Simulation summary

## tetragonal ZrFe4Si2(100) surface (P42/mnm, No. 136), 3.4 Å thick layer
HSE06 hybrid DFT results
remark: doubtful
work function: 4.38 eV

## Y2RuCo (Fm-3m), (110) surface, 7.1 Å film
PBEsol+SOC results
work function: 3.77 eV

## tetragonal MgHf4Zr5(110) surface (P4/mmm, No. 123), 8.9 Å thick layer
DFT (PBEsol) results
work function: 3.91 eV

## tetragonal ScZrTe(001) surface (P4/nmm, No. 129), 7.9 Å thick layer
r2SCAN+SOC results
work function: 2.73 eV

## CaCuAl (Pnma), (100) surface, 3.5 Å film
GAM results
work function: 3.06 eV

## orthorhombic Co2Pt2Cu(110) surface (Imm2, No. 44), 6.4 Å thick layer
SOGGA results
work function: 5.28 eV

## AcCuTeO6 (P312), (11-20) surface, 7.8 Å film
HSE06 hybrid DFT results
remark: doubtful
work function: 6.28 eV

## monoclinic Pd8SbP2(100) surface (C2/m, No. 12), 10.6 Å thick layer
r2SCAN+SOC results
work function: 4.70 eV

## cubic WRu2Al(110) surface (Fm-3m, No. 225), 4.3 Å thick layer
DFT (PBEsol) results
work function: 4.80 eV

## tetragonal Hf2RuGe2(100) surface (P4/mbm, No. 127), 12.8 Å thick layer
r2SCAN meta-GGA results
work function: 4.13 eV

## tetragonal MgPd5Zn2(100) surface (I4/mmm, No. 139), 10.2 Å thick layer
r2SCAN meta-GGA results
work function: 4.49 eV

## WPd4, (001) surface slab, t ≈ 8 Å, outermost Pd atoms replaced with Pt
HSE06 hybrid DFT results
work function: 5.34 eV

## GeSiCSn (Pmm2), (100) surface, 16.2 Å film
DFT (PBEsol) results
work function: 4.74 eV

## orthorhombic BaNiGa2(001) surface (Cmcm, No. 63), 14.1 Å thick layer
TASK results
work function: 2.69 eV

## tetragonal Ni3ZnAl2(110) surface (P4/mmm, No. 123), 6.1 Å thick layer
HISS results
work function: 4.90 eV

## RhSn4 (P4/nbm), (100) surface, 12.6 Å film
MS0 results
work function: 4.25 eV